Simulation summary

cubic ScRuPtAl in F4̄3m was studied in r²SCAN, where its unscreened Drude ħω_p equals 2.20 eV, its lowest plasmon energy ħω_pl equals 16.08 eV, its localized surface plasmon resonance quality factor −ε1/ε2 at 633 nm equals 0.18, its αs (opaque sample) equals 46 %, its visible light transmittance of a 10 nm film equals 35 % and its average imaginary part of the interband relative permittivity (800–2500 nm) equals 44.